Calculated properties

Within PBEsol+DMFT, a neutral Pd monovacancy (VPd) in trigonal palladium nickel telluride (Pd$_2$NiTe$_6$) (space group No. 162) (cell size N$_{atoms}$ = 27) is found to have a largest lasting moment of a d shell in the paramagnet of 0.087 μB and a largest instantaneous moment of a d shell of 1.019 μB.
Within PBEsol+DMFT, the (110) surface of cubic intermetallic Ta$_3$Mo (space group No. 225) (4.6 Å thick layer) is found to have a largest lasting moment of a d shell in the paramagnet of 0.162 μB, a largest instantaneous moment of a d shell of 1.763 μB and a mass enhancement of the quasiparticles of 1.038.
Within PBEsol+DMFT, a neutral Zn-on-Y antisite in Y2CoZn (space group Fm-3m) (32-atom cell) is found to have a largest lasting moment of a d shell in the paramagnet of 0.594 μB and a largest instantaneous moment of a d shell of 1.544 μB.
Within PBEsol+DMFT, TiPd2SiGe (space group I4mm) is found to have a largest lasting moment of a d shell in the paramagnet of 0.300 μB, a largest instantaneous moment of a d shell of 1.684 μB and a mass enhancement of the quasiparticles of 1.231.